According to WC, AlGaS₂Te (Imm2) has a theoretical electronic band gap of 1.93 eV.

At the DFT (r2SCAN) level, SnGePb₄ (Cm) (ε_[010] = -1%, uniaxial) shows a density of states within about 0.2 eV of the Fermi energy of 0.203 states/eV per atom, an E_strained − E_unstrained of 0.457 meV/atom and a uniaxial stress (tension positive) of -0.337 GPa.

At the DFT (LDA) level, Ca₂SnI₆ (R-3m) (remark: doubtful) shows a m_h* (harmonic average over directions) of 1.873 m0.

At the SevenNet-0 (machine-learned potential) level, Ag₂Zn₅Al (Pbam) shows a lowest ω_opt(Γ) (< 0 if imaginary) of 25.21 cm-1.

At the DFT (LDA) level, Ni7Pd2 (P-31m) (remark: doubtful: it includes the strain energy of another functional's geometry) shows a ΔE_f of 0.09 eV per atom.

At the PBEsol+DMFT level, CuNi₂VS₄ (P-42m) shows a max. long-lived d moment (PM state) of 0.465 μ_B, a largest instantaneous d-shell magnetic moment of 1.770 μ_B and a mass enhancement m*/m of 1.960.

According to v2-sregTM, LaAgSbF (P4/nmm) (in the LaAgAsF lattice) has a density of states within about 0.2 eV of the Fermi energy of 0.040 states/eV per atom.

According to DFT (r2SCAN), CdAuSb (P63mc) has a bulk elastic modulus of 73 GPa.

At the rev-vdW-DF2 level, montroydite (mercuric oxide) (ε_[100] = +0.75%, uniaxial) shows an average electron effective mass of 1.16 m0.

According to DFT-PBEsol, 4H-GeC (P63mc) (-1.5% uniaxial strain along [0001]) has a theoretical electronic band gap of 2.00 eV.

At the hybrid DFT (HSE06) level, Hf₂CrMn (Fm-3m) shows a theoretical electronic band gap of 0.00 eV.

At the PET-OMat-S (machine-learned potential) level, CaMn₂Sb₂ (P-3m1) (remark: not the ground state; doubtful: it relaxed to a cell whose proportions differ from the given one's by over 8%) shows a cell volume per atom of 26.7 Å3/atom.